At the DD-r2SCANH with spin-orbit coupling level, Nb2NClF6 [Pma2] shows a difference between the lowest direct and fundamental band gaps (E_dir − Eg) in DD-r2SCANH of 0.01 eV.

According to DD-r2SCANH with spin-orbit coupling, Cs2HfF6 [P-3m1] has a difference between the lowest direct and fundamental band gaps (E_dir − Eg) in DD-r2SCANH of 0.00 eV.

According to DD-r2SCANH, Sc2O3 (scandia) [No. 167] has a difference between the lowest direct and fundamental band gaps (E_dir − Eg) in DD-r2SCANH of 0.16 eV.

According to DD-r2SCANH with spin-orbit coupling, Be3WN4 [No. 31] has a difference between the lowest direct and fundamental band gaps (E_dir − Eg) in DD-r2SCANH of 0.31 eV.